4H-carborundum, Er_Si, 4H, Si(k) site, charge state +1, 2 unpaired electrons by GGA-PBEsol (remark: rough, as its electronic state depends on the k-points) -> distance from Er to C (the 3 nearest C) 2.20 Å, distance from Er to C (the 4th nearest C) 2.24 Å
clean GaN(10-10), ordered monolayer of the carboxylic acid C7H5F9O2 (R-COOH → RCOO* + H*, R = 1H,1H,2H,2H-perfluorohexyl, H* on a surface anion), areal density 3.04 nm⁻², 1-molecule supercell by BEEF-vdW on rev-vdW-DF2 geometries (remark: not checked against measurements) -> reaction energy per molecule (from the uncoated surface and the gas, negative if favourable) -3.77 eV
corundum-type gallium sesquioxide, Cr_Ga, charge state 0, 3 unpaired spins, defect concentration 1e20 cm⁻³, at 300 K in the relaxation time approximation by HSE06 (partly with r2SCAN force constants) + T-matrix and Boltzmann transport (remark: the same calculation in r2SCAN missed its lab check; leaves out scattering by the defect's spin or reorientation) -> phonon frequency (below which 50% of the heat is carried) 2.6 THz, phonon mean free path (below which 50% of the heat is carried) 60 nm
heavily Sb-doped diamond (Fd-3m, doping concentration 2.8 × 10²¹ cm⁻³, 1.56% of C lattice sites), non-SOC calculation, ordered array of neutral impurities, host at its undoped r2SCAN lattice constants by HSE06 on r2SCAN geometries (remark: this method missed its lab check) -> theoretical change in the band gap (undoped host with as many electrons in jellium) -0.071 eV, optical effective mass (undoped host with as many electrons in jellium) 0.419 m_e, unscreened plasma energy (undoped host with as many electrons in jellium) 3.02 eV
a regular Ga-O bond near the interface of amorphous SiO2 on β-Ga2O3(-201), 0.0 Å into the β-Ga2O3 from interface 1, total charge 0, reaction: Ga-O + H2O → Ga-OH + H-O by r²SCAN (remark: one path at one site in one model; the bonds that change differ from those named; not checked against measurements) -> energy of the initial state relative to the neutral site alone and H2O in the gas -0.36 eV, energy of the transition state relative to the neutral site alone and H2O in the gas 0.02 eV, energy of the final state relative to the neutral site alone and H2O in the gas -0.78 eV
clean NiAl(110), ordered monolayer of the phosphonic acid C8H19O3P (R-PO(OH)2 → RPO3H* + ½ H2, R = octyl), areal density 3.46 nm⁻², 2-molecule supercell by rev-vdW-DF2 -> number of gauche bonds in the tails 0 per cell, mean number of bonds to the surface 2 per molecule, mean bond length from the molecule's O to the surface's Al 1.90 Å
Ta(CH3)2(NH)Cl* decomposition to Ta(CH3)(NH)Cl* and CH3* over the N-terminated (10-11) facet of epsilon-TaN by r2SCAN+rVV10//rev-vdW-DF2 (remark: the same calculation in rev-vdW-DF2 missed its lab check) -> activation barrier from the adsorbed reactant 0.71 eV
hafnium zirconate (space group No. 7), La_Hf-Y_Hf, polar orthorhombic phase, Hf and Zr in alternate (001) planes, charge -1, spin 1/2, about C1 symmetry, nucleus: O with 1 Zr at 2.07 Å, 1 O at 2.13 Å, 1 Y at 2.22 Å and 1 La at 2.29 Å, with the most spin by HSE (remark: this charge is never the stable one) -> isotropic ¹⁷O hyperfine coupling a -58.4 MHz, axial ¹⁷O hyperfine coupling b (A∥ = a + 2b) -88.9 MHz, quadrupole coupling eQVzz/h of ¹⁷O -9.68 MHz, field-gradient asymmetry η 0.29, net spin on the atom (in its Voronoi cell) 0.546 electrons, net s spin on the atom (in its PAW sphere) 0.011 electrons
gaseous AsHBr2, name: dibromoarsine by binary-encounter-Bethe (BEB) theory on G0W0 levels//ωB97X-D3(BJ) (remark: not checked against measurements) -> electron-impact ionization rate coefficient (Maxwellian electrons, kT = 2 eV) 4.6e-16 m³/s, electron-impact ionization rate coefficient (Maxwellian electrons, kT = 3 eV) 3.7e-15 m³/s, electron-impact ionization rate coefficient (Maxwellian electrons, kT = 5 eV) 2.3e-14 m³/s, electron-impact ionization rate coefficient (Maxwellian electrons, kT = 10 eV) 1.1e-13 m³/s
gaseous LaMe, name: methyllanthanum by G0W0@ωB97X-D3(BJ)//ωB97X-D3(BJ) (remark: not checked against measurements) -> binding energy of occupied level 1 (counted from the highest, with levels of like energy grouped) 5.5 eV, binding energy of occupied level 2 (counted from the highest, with levels of like energy grouped) 8.9 eV, binding energy of occupied level 3 (counted from the highest, with levels of like energy grouped) 13.4 eV, binding energy of occupied level 4 (counted from the highest, with levels of like energy grouped) 20.9 eV, binding energy of occupied level 5 (counted from the highest, with levels of like energy grouped) 26.4 eV
Ru substituting for Si at the (211) twin boundary in C11b WSi2, one solute atom per 0.85 nm² by GGA-PBEsol (remark: not checked against measurements) -> Rice-Wang change in the work of separation per solute atom (negative if embrittling) (solute left where the cleavage finds it) 1.46 eV
rupture of the Si–O bond of Si(OSiH3)3-OH (a molecular model of SiO2) by H2PO4⁻-assisted water attack in aqueous medium, 3 additional explicit H₂O, etchant at 1 mol L⁻¹, associative reaction path by ωB97M-V/C-PCM//B3LYP-D4 (remark: this method missed its lab check; in ωB97M-V/SMD it lies below a neighboring minimum, so is no barrier from that side) -> Gibbs energy of the third transition state relative to the separated reactants (H transfer, 25 °C) 51.4 kJ/mol
Aurivillius-phase strontium bismuth tantalum oxide (space group No. 36), Cu_Bi by r²SCAN (remark: the spin is unsure) -> unpaired electrons (charge +3) 1, unpaired electrons (charge 0) 0.0, unpaired electrons (charge -1) 1, unpaired electrons (charge -2) 0.0, local moment on the Cu atom (charge +3, in its PAW sphere) 0.00 μB, local moment on the Cu atom (charge -1, in its PAW sphere) 0.63 μB
tetragonal Nb4N3 (space group No. 139), vacancy-mediated migration of tantalum, substitutional on the Nb site, paired with V_Nb by PBEsol on r2SCAN geometries (remark: the same calculation in r2SCAN missed its lab check) -> activation energy of diffusion at a fixed vacancy concentration 3.37 eV
bond scission Si3H8* → SiH3SiHSiH3* + H* on Ru/Si-terminated CsCl-structure RuSi(110) bearing 6.2 coadsorbed CO per nm², periodic surface cell of 0.97 square nanometres by harmonic transition-state theory on optB88-vdW//rev-vdW-DF2 (remark: the same calculation in rev-vdW-DF2 missed its lab check on clean surfaces' barriers; an adsorbed state may be short-lived; the barrier may be too high, as the path starts above the reactants' lowest state) -> log10 of the backward rate constant in s⁻¹ (300 °C, per site at unit coverages) 4.7
elementary step Mo((CH3)3CN)2Cl2* → Mo((CH3)3CN)2Cl* + Cl* on an O-precovered (11.4 nm⁻²) Mo(110) slab, periodic surface cell of 1.75 square nanometres by r2SCAN+rVV10//rev-vdW-DF2 (remark: the same calculation in rev-vdW-DF2 missed its lab check on clean surfaces' barriers; the layer has a lower arrangement that the search missed; the barrier may be too high, as the path starts above the reactants' lowest state; the layer rearranges into a higher form than its reference, and a lower one may exist; the clean surface's value is doubtful) -> energy of the transition state less that on the clean surface, both relative to the gas 4.41 eV
inward diffusion of C at the Al-terminated gamma-TiAl(110) surface, indices of the four-atom cell, 1.5 C atoms/nm², from its most stable site up to 2.15 Å deep to that 2.15 to 5 Å deep by RPBE + harmonic transition-state theory on rescaled rev-vdW-DF2 geometries and vibrations (remark: not checked against measurements; a whole plane shifted sideways, so it may depend on the slab's size) -> log10 of the rate constant in s⁻¹ (200 °C) -13.0, log10 of the rate constant in s⁻¹ (300 °C) -8.4, log10 of the rate constant in s⁻¹ (400 °C) -5.2
amorphous ternary oxide containing gallium and zinc in a mole ratio of 5 to 1, O atom (bonded to 3 Ga and 1 Zn at 1.88 to 2.16 Å), defect-free quenched configuration #4 by r2SCAN with semicore states (remark: such values missed their lab check; a learned potential made the glass) -> quadrupole coupling C_Q of ¹⁷O 2.35 MHz
TS1 structure for attack of H3PO4 on Si(OSiH3)2(OCH3)-OSiH3 (a molecular model of SiO2) leading to Si–O cleavage in water, 3 further explicit waters, etchant at 1 mol/L, associative path; at this point: Si-O forms by ωB97M-V/SMD//B3LYP-D4 -> Si-O Wiberg bond order (bond to the leaving group) 0.69, intrinsic atomic orbital charge on the central Si 1.88 e, intrinsic atomic orbital charge on the leaving O -0.99 e, Si-O Wiberg bond order (forming bond) 0.25
OH-terminated α-cristobalite SiO2(101) bearing 4.9 single Si–OH groups per square nanometer, C atom (in a molecule with no bond to the surface; bonded to 3 C and Ir) of intact adsorbed (1,3-cyclohexadiene)(methylcyclopentadienyl)iridium, θ = 0.61 nm⁻² by r2SCAN+rVV10 -> shortest bond length C-C 1.43 Å, longest bond length C-C 1.49 Å, bond length C-Ir 2.21 Å, height above the adsorbate-free surface's top heavy atom 2.5 Å
H2O on Cp-precovered Rh(111) (1.9 Cp/nm²), periodic surface cell of 1.57 square nanometres by r2SCAN+rVV10//rev-vdW-DF2 (remark: the same calculation in rev-vdW-DF2 missed its lab check on clean surfaces; the slab's lower magnetic state isn't used; the clean surface's cell may differ in width; it binds differently on the clean surface) -> change in adsorption energy from the clean surface (positive if weaker) 0.17 eV
CH4 adsorbed on bare Ge(111), with adatoms and rest atoms (2×2), associative (non-dissociative) adsorption at 0.60 nm⁻² by r2SCAN+rVV10 -> shortest nonbonded distance from adsorbate H to surface Ge 3.42 Å, largest change in C-H bond length on adsorption 0.003 Å
midway stacking between AbBcBbA BcCaCcB and AbBcBbA CaAbAaC of a parallel WSi2N4 bilayer, under a normal load of 4 GPa, stacking sequence read from the bottom, uppercase = anion by HSE06-D3(BJ) on r2SCAN+rVV10 geometries (remark: not checked against measurements; sensitive to the layer spacing, which this method didn't relax) -> energy (enthalpy) relative to AbBcBbA BcCaCcB stacking 31.52 meV per unit cell
wz-GaN with a cation-site Fe concentration of 4.17%, σ = 0, monodomain, single SQS configuration, Ga46Fe2N48 by r²SCAN (remark: not checked against measurements) -> piezoelectric constant e33 0.72 C/m², piezoelectric constant e31 -0.40 C/m², piezoelectric constant e15 -0.27 C/m², piezoelectric constant e31,f of a clamped film -0.58 C/m²
one boron atom introduced into the amorphous Ti60Ni40 structure, in one cell, at the most stable site, with nearby atoms Ni 2.12, Ni 2.17, Ti 2.32, Ti 2.39, Ti 2.44, Ti 2.45, Ti 2.53, Ti 2.56, Ti 2.59 Å away by r²SCAN (remark: a most stable site has a host atom moved to another place, and a lower one may have been missed; a learned potential made the glass) -> Bader charge of B -1.43 e, rough partial volume of B -0.7 Å³, change in the cell's magnetic moment on adding B -0.87 μB, largest displacement of a host atom (one of Ni) 3.68 Å
reactant complex of the gas-phase addition MoO2Cl2 + SiH3N(CH3)2 → MoO(N(CH3)2)(SiH3O)Cl2, multiplicity = 1 by r2SCAN-D4//ωB97X-D3(BJ) (remark: not checked against measurements) -> enthalpy at 298 K relative to the separated reactants -56.1 kJ/mol
bixbyite diindium trioxide (space group No. 206), Co_In, S6 In site, +1 charge, spin-polarized with 1 unpaired electron(s), phonon–carrier scattering neglected, defect density 1e20 cm⁻³ by PBEsol (partly with r2SCAN force constants) + T-matrix and Boltzmann transport (remark: the same calculation in r2SCAN missed its lab check on dopants that give free carriers; leaves out scattering by the defect's spin or reorientation; the change in the bonds probably reaches beyond the atoms calculated; sensitive to a small gap between the defect's levels) -> lattice thermal conductivity at 300 K (with only the defect's mass change) 12.5 W/(m K)
gaseous CoCp(PF3), name: (cyclopentadienyl)(trifluorophosphine)cobalt by binary-encounter-Bethe (BEB) theory on Hartree-Fock orbitals with an ωB97M-V threshold (remark: not checked against measurements) -> total electron-impact ionization cross section at 50 eV 16.1 Å², total electron-impact ionization cross section at 70 eV 17.9 Å², total electron-impact ionization cross section at 100 eV 18.2 Å², total electron-impact ionization cross section at 200 eV 15.6 Å², total electron-impact ionization cross section at 500 eV 9.88 Å², total electron-impact ionization cross section at 1000 eV 6.20 Å²
hydrolytic Hf–N bond scission by H2O in aqueous solution (oxidised hafnium nitride surface modelled as a Hf(OH)3-NHHf(OH)3 cluster), hydrolysis in pure water, 3 additional explicit water molecules by r2SCAN-D4/SMD//B3LYP-D4 (remark: this method missed its lab check; includes the metal's uptake of water; the metal may hold too few waters; forms with a further bridge, which can be much lower, were left out) -> Gibbs energy of the reactant complex relative to the separated reactants (25 °C) -171.0 kJ/mol, Gibbs energy of the transition state relative to the separated reactants (Hf-N breaks, 25 °C) -110.0 kJ/mol, Gibbs energy of the product complex relative to the separated reactants (25 °C) -205.3 kJ/mol
SiHI3 bound to the Si-terminated (210) face of HfSi (unit cell with b < c < a) by rev-vdW-DF2 (remark: this method missed its lab check on binding energies; an adsorbate has partly split; some starts fell apart, so it may be short-lived) -> harmonic free energy of adsorption at 10 Pa (200 °C) -1.20 eV, harmonic free energy of adsorption at 10 Pa (300 °C) -0.93 eV, harmonic free energy of adsorption at 10 Pa (400 °C) -0.67 eV
oxidative addition reaction Rh(CH2CHCH2)(CO) + GeH4 → RhH(CH2CHCH2)(GeH3)(CO) in the gas phase by ωB97X-D3(BJ) -> Hirshfeld charge on the Rh in the first reactant 0.19 e, Ge-H distance (reacting bond in the second reactant) 1.53 Å, Ge-H Mayer bond order (reacting bond in the second reactant) 0.96, Hirshfeld charge on the Ge in the second reactant 0.24 e
Nb monomer on Ir(100) by r2SCAN+rVV10 (remark: this method missed its lab check on barriers) -> hopping diffusion barrier in the easiest direction 1.281 eV, barrier for exchange with a surface atom 1.305 eV